{"formula": "trigonal Se₄SnTi", "sg": "P-3m1, trigonal", "case": "(0001) biaxial strain, ε = +1%", "xc": "LDA", "density of electronic states g(E) within roughly 0.2 eV on either side of the Fermi level [states/eV per atom]": 0.230, "strain energy [meV/atom]": 1.933, "half-trace of the in-plane stress tensor (compression negative) [GPa]": 1.314}
{"formula": "orthorhombic N₄NbTi₃", "sg": "Cmmm, orthorhombic", "case": "fixed Zr₃NbN₄ cell", "xc": "PBE", "density of electronic states g(E) within roughly 0.2 eV on either side of the Fermi level [states/eV per atom]": 0.552}
{"formula": "orthorhombic NbSi₄Ti", "sg": "F222, orthorhombic", "case": "uniaxial strain ε = +0.8% along [100]", "xc": "PBEsol", "density of electronic states g(E) within roughly 0.2 eV on either side of the Fermi level [states/eV per atom]": 0.252, "strain energy [meV/atom]": 0.876, "uniaxial stress (tension positive) [GPa]": 2.742}
{"formula": "hexagonal NZr", "sg": "P6₃/mmc, hexagonal", "case": "uniaxial strain ε = -0.5% along [0001]", "xc": "LDA", "density of electronic states g(E) within roughly 0.2 eV on either side of the Fermi level [states/eV per atom]": 0.256}
{"formula": "monoclinic CoNi₃Pt₂", "sg": "Cm, monoclinic", "case": "(100) biaxial strain, ε = +0.8%", "xc": "PBEsol", "density of electronic states g(E) within roughly 0.2 eV on either side of the Fermi level [states/eV per atom]": 1.303, "spin polarization near the Fermi level [%]": -67.63, "largest single-site spin moment (m_max) [Bohr magnetons]": 1.871, "strain energy [meV/atom]": 1.500, "half-trace of the in-plane stress tensor (compression negative) [GPa]": 2.340}
{"formula": "tetragonal NNa₂PPb", "sg": "P4/mmm, tetragonal", "xc": "PBEsol", "density of electronic states g(E) within roughly 0.2 eV on either side of the Fermi level [states/eV per atom]": 1.056}
{"formula": "bcc Ni", "xc": "PBEsol", "density of electronic states g(E) within roughly 0.2 eV on either side of the Fermi level [states/eV per atom]": 1.810, "mean Fermi speed [10⁵ m/s]": 2.458, "spin polarization near the Fermi level [%]": -67.96, "largest single-site spin moment (m_max) [Bohr magnetons]": 0.581, "lab value": "Ni (fcc, Fm-3m): ordered moment 0.6 μB (for Ni, 0 K, neutron diffraction)"}
{"formula": "Sb2NAs", "sg": "P-4m2", "case": "on the lattice of In2NAs", "xc": "SCAN", "density of electronic states g(E) within roughly 0.2 eV on either side of the Fermi level [states/eV per atom]": 0.245, "mean Fermi speed [10⁵ m/s]": 4.815}
{"formula": "rhombohedral As₂PbSn", "sg": "R3m, rhombohedral", "case": "fixed PbGeAs₂ cell", "xc": "LDA", "density of electronic states g(E) within roughly 0.2 eV on either side of the Fermi level [states/eV per atom]": 0.249, "mean Fermi speed [10⁵ m/s]": 4.086}
{"formula": "monoclinic ordered W₀.₇₅Mo₀.₂₅", "sg": "P2/m, monoclinic", "case": "uniaxial strain ε = -1.5% along [100]", "xc": "WC", "density of electronic states g(E) within roughly 0.2 eV on either side of the Fermi level [states/eV per atom]": 0.502}
{"formula": "cubic CGe₃Ti₄", "sg": "P-43m, cubic", "xc": "revTPSS", "density of electronic states g(E) within roughly 0.2 eV on either side of the Fermi level [states/eV per atom]": 0.793}
{"formula": "rhombohedral AgAuPb₆", "sg": "R-3m, rhombohedral", "xc": "LAK", "density of electronic states g(E) within roughly 0.2 eV on either side of the Fermi level [states/eV per atom]": 0.415}
{"formula": "Fe4O3S3", "sg": "R32", "case": "at 5 GPa", "xc": "TPSS", "remark": "not the ground state", "density of electronic states g(E) within roughly 0.2 eV on either side of the Fermi level [states/eV per atom]": 0.650, "spin polarization near the Fermi level [%]": -99.12, "largest single-site spin moment (m_max) [Bohr magnetons]": 1.109}
{"formula": "rhombohedral ordered HgSe₀.₅Te₀.₅", "sg": "R-3m, rhombohedral", "case": "pressurized to 1.5 GPa", "xc": "PBE", "density of electronic states g(E) within roughly 0.2 eV on either side of the Fermi level [states/eV per atom]": 0.581, "mean Fermi speed [10⁵ m/s]": 6.347}
{"formula": "trigonal As₄CMoV₄", "sg": "P3m1, trigonal", "xc": "PBEsol", "density of electronic states g(E) within roughly 0.2 eV on either side of the Fermi level [states/eV per atom]": 0.479}
{"formula": "CrB-type CaSi", "sg": "Cmcm", "xc": "LAK", "density of electronic states g(E) within roughly 0.2 eV on either side of the Fermi level [states/eV per atom]": 0.339, "mean Fermi speed [10⁵ m/s]": 4.000}